crystal & symmetry & case & method & remark & result \\
\hline
4H-SiC & - & F substitutional on C neighboring a vanadium substitutional on Si, 4H polytype, charge +3, spin 1/2, on the quasi-cubic site of C and the quasi-cubic site of Si, about C1 symmetry, nucleus: F with 1 Si at 1.82 Å, part of the defect, 2.82 Å from the atom with the most spin & DD-PBE0 on HSE06 geometries & - & net spin on the atom (in its Voronoi cell) 0.003 electrons \\
monoclinic HfO2 & #14 & F_O–Nb_Hf complex, charge -1, spin 1/2, on the O site with 3 Hf at a mean 2.08 Å, about C1 symmetry, nucleus: Hf with 7 O at 2.01 to 2.29 Å, 4.01 Å from the atom with the most spin & HSE06 hybrid DFT & this charge is never the stable one & net spin on the atom (in its Voronoi cell) 0.004 electrons; net d spin on the atom (in its PAW sphere) 0.004 electrons \\